## WMoSe4 (space group P-6m2), neutral W-on-Mo antisite, 24-atom cell, from the pure elements
GGA-PBE results
remark: doubtful: it includes the strain energy of another functional's geometry
formation energy: 0.4 eV

## WMo₃N₄ (space group #164), boron dopant on a nitrogen site (next to 3 Mo and 3 W), 1 out of 16
PET-OMat-S (machine-learned potential) results
ΔE_sub: 0.2 eV

## Zr₄Co₄BiSb₃ (space group #215), neutral zirconium-on-cobalt antisite defect, 24-atom simulation cell
rSCAN results
remark: doubtful
net spin magnetization integrated over the cell: 4.999 Bohr magnetons

## TiMoS₂Se₂ (space group #156), neutral missing sulfur atom (site 2 of 4), 36-atom supercell, referenced to the pure elements
LDA results
remark: doubtful: it includes the strain energy of another functional's geometry
formation energy: 3.8 eV